According to r²SCAN, chalcostibite-type copper antimony diselenide has a maximum distance from Cu to its first-shell neighbors of 2.418 angstrom.
According to r²SCAN, Cu6ZnBi (space group Pmm2) (+1% biaxial strain in the (010) plane) has a maximum distance from Cu to its first-shell neighbors of 3.164 angstrom and an out-of-plane strain ε_⊥ for the (010) orientation of -1.604 %.